- In3BiTe (P21/m): vdW-DF-cx (remark: doubtful: it includes the strain energy of another functional's geometry) formation energy -0.1 eV per atom
- BaNiRuGe2 (I-4m2): r2SCAN meta-GGA formation energy -0.5 eV per atom
- LiGaSi (F-43m): DFT (PBEsol) formation energy -0.2 eV per atom
- Ca2V3O8 (C2/m): rMS-RPBEl (remark: doubtful: it includes the strain energy of another functional's geometry) formation energy -2.5 eV per atom
- La3Ga6SiGe5 (R3): HSE06 hybrid DFT formation energy -0.5 eV per atom
- ordered Sc0.625Al0.375N (P4mm): r2SCAN+rVV10 formation energy -1.9 eV per atom
- Zn3TeS2 (Cmc21): OFR2 (remark: doubtful: it includes the strain energy of another functional's geometry) formation energy -0.7 eV per atom
- ZrV2O7 (Pa-3): DFT (PBEsol) formation energy -2.7 eV per atom
- Pb4CdS5 (Immm): MACE-MPA-0 (machine-learned potential) formation energy -0.5 eV per atom
- ZrTeS4 (C2/m): PET-MAD-S 1.6+D3(BJ) (machine-learned potential) formation energy -1.0 eV per atom
- CaTlSCl (R3m): optB88-vdW formation energy -1.9 eV per atom
- Hf2TiS2Se4 (C2/m): PET-OMat-S (machine-learned potential) (remark: doubtful: it includes the strain energy of another functional's geometry) formation energy -1.3 eV per atom